With r2SCAN meta-GGA, we obtain for Ru2Si2SrY [P4mm] an electronic density of states at the Fermi level N(EF) of 0.64 per eV per atom.
Calculations on IrNbPtTa [Pmmm] with r2SCAN meta-GGA yield an electronic density of states at the Fermi level N(EF) of 0.64 per eV per atom.
Calculations on Ba2Pd3Sn4Bi [P-4m2] with r2SCAN meta-GGA yield an electronic density of states at the Fermi level N(EF) of 0.45 per eV per atom.
Calculations on Ge2Lu2Mg [P4/mbm] with r2SCAN meta-GGA yield an electronic density of states at the Fermi level N(EF) of 0.24 per eV per atom.
Calculations on SrPd7Bi2P2 [C2/m] with r2SCAN meta-GGA yield an electronic density of states at the Fermi level N(EF) of 0.40 per eV per atom.
With r2SCAN meta-GGA, we obtain for AgGe4Pt3Y2 [P-4m2] an electronic density of states at the Fermi level N(EF) of 0.43 per eV per atom.
Calculations on La2Ag2Sn [P4/mbm] with r2SCAN meta-GGA yield an electronic density of states at the Fermi level N(EF) of 0.60 per eV per atom.
Calculations on GaMn2Ti [Fm-3m] with r2SCAN meta-GGA yield an electronic density of states at the Fermi level N(EF) of 0.69 per eV per atom.
With r2SCAN meta-GGA, we obtain for Au2Ca6P [P2_1/c] an electronic density of states at the Fermi level N(EF) of 0.43 per eV per atom.
With r2SCAN meta-GGA, we obtain for AsCHfTi [P6_3mc] an electronic density of states at the Fermi level N(EF) of 0.62 per eV per atom.
With r2SCAN meta-GGA, we obtain for Rh6TaW [P4/mmm] an electronic density of states at the Fermi level N(EF) of 0.55 per eV per atom.
Calculations on AuBaPRu [P4/nmm] with r2SCAN meta-GGA yield an electronic density of states at the Fermi level N(EF) of 0.36 per eV per atom.
With r2SCAN meta-GGA, we obtain for Ir3YZn2 [P6/mmm] an electronic density of states at the Fermi level N(EF) of 0.77 per eV per atom.
With r2SCAN meta-GGA, we obtain for ZrTiNb2 [P4mm] an electronic density of states at the Fermi level N(EF) of 1.33 per eV per atom.
Calculations on CuRuSc2 [P4/mmm] with r2SCAN meta-GGA yield an electronic density of states at the Fermi level N(EF) of 0.60 per eV per atom.
Calculations on Ti5NbPt2 [P-4m2] with r2SCAN meta-GGA yield an electronic density of states at the Fermi level N(EF) of 0.67 per eV per atom.
Calculations on Ge2La5Pd [Pbam] with r2SCAN meta-GGA yield an electronic density of states at the Fermi level N(EF) of 0.63 per eV per atom.
Calculations on C4RuSc3 [C2/m] with r2SCAN meta-GGA yield an electronic density of states at the Fermi level N(EF) of 0.24 per eV per atom.
With r2SCAN meta-GGA, we obtain for Ca2AgZn [P21/m] an electronic density of states at the Fermi level N(EF) of 0.65 per eV per atom.
With r2SCAN meta-GGA, we obtain for AlAu4BaMg2 [R-3m] an electronic density of states at the Fermi level N(EF) of 0.39 per eV per atom.
Calculations on CrMn2S6 [C2/m] with r2SCAN+rVV10 yield an electronic density of states at the Fermi level N(EF) of 0.29 per eV per atom.
Calculations on Mg2Ag9Ga [P4/mmm] with r2SCAN meta-GGA yield an electronic density of states at the Fermi level N(EF) of 0.26 per eV per atom.
With r2SCAN meta-GGA, we obtain for Fe2IrTi [F-43m] an electronic density of states at the Fermi level N(EF) of 0.34 per eV per atom.
With r2SCAN meta-GGA, we obtain for Pt3Se4 [Fd-3m] an electronic density of states at the Fermi level N(EF) of 0.27 per eV per atom.
Calculations on EuO8TiV2 [C2] with r2SCAN meta-GGA yield an electronic density of states at the Fermi level N(EF) of 0.52 per eV per atom.
With r2SCAN meta-GGA, we obtain for Sc4PdAu2Zn [R-3m] an electronic density of states at the Fermi level N(EF) of 0.59 per eV per atom.
With r2SCAN meta-GGA, we obtain for PPd8Sr2 [Amm2] an electronic density of states at the Fermi level N(EF) of 0.43 per eV per atom.
Calculations on AlSrZn [P-6m2] with r2SCAN meta-GGA yield an electronic density of states at the Fermi level N(EF) of 0.59 per eV per atom.
Calculations on Au4In3Sn3 [Cm] with r2SCAN meta-GGA yield an electronic density of states at the Fermi level N(EF) of 0.32 per eV per atom.
With r2SCAN meta-GGA, we obtain for CrN3Sr [Cmcm] an electronic density of states at the Fermi level N(EF) of 0.082 per eV per atom.
Calculations on CaCoLa2Sn [P4/mmm] with r2SCAN meta-GGA yield an electronic density of states at the Fermi level N(EF) of 0.51 per eV per atom.
With r2SCAN meta-GGA, we obtain for Nb5Sn6Ti5 [Amm2] an electronic density of states at the Fermi level N(EF) of 0.58 per eV per atom.